ωB97M-V//r²SCAN+rVV10 predicts that the reaction Zn(acnac)2* → Zn vacancy + Zn(acnac)2(g) (acnac = 4-iminopent-2-en-2-olate) at a top Zn atom (originally bonded to 4 F and 1 O) on fluorinated wurtzite ZnO (10-10) surface with an F coverage of 11.9 nm⁻² (1.34 nm² slab cell) (remark: not checked against measurements; the surface is metastable, as it has a lower form) has an energy required for desorption of the etch product of 3.04 eV.
r²SCAN+rVV10 gives the reaction N-H* + BEt3 → N-BEt2* + C2H6 (first ligand exchange) on β-Si3N4(0001) with respective NH2 and NH surface densities of 6.0 and 6.0 nm⁻² (A_cell = 1.50 nm²) a TS bond length of the new H-C bond of 1.39 angstrom, a TS bond length of the new B-N bond of 1.62 angstrom, a saddle-point distance R(N···H) of the bond broken in the reaction of 1.33 angstrom, a saddle-point distance R(B···C) of the bond broken in the reaction of 1.88 angstrom and a lower bound on the imaginary barrier frequency ω‡ of 1325 cm-1.
PBE0-D3(BJ)/SMD//B3LYP-D4 gives the aqueous cleavage of the Si-O bond of Si(NH2)(OH)2-OSiH3 (a cluster model of silicon oxynitride) by H3PO4 with H3O⁺ (3 further explicit waters, etchant at 1 mol/L, its parts already together, associative path) (remark: this method missed its lab check; B3LYP-D4 and ωB97M-V disagree, so the saddle may be misplaced) a maximum Gibbs energy rise from the reactants or any minimum to a later transition state at 25 °C of 58.9 kJ/mol and a log10(k_Eyring/s⁻¹) per bond at 25 °C with 1 mol/L pre-associated etchant of 2.5.
r²SCAN+rVV10//rev-vdW-DF2 gives the bond-breaking step CH3OH* → CH3* + OH* on Mo(110) with a pre-adsorbed (Cp) layer of 2.3 nm⁻² (slab cell with a surface area of 1.75 nm²) (remark: the same calculation in rev-vdW-DF2 missed its lab check on clean surfaces' barriers; any barrier to entering the layer is left out) a transition-state energy referenced to the vapor-phase reactant of 0.14 eV.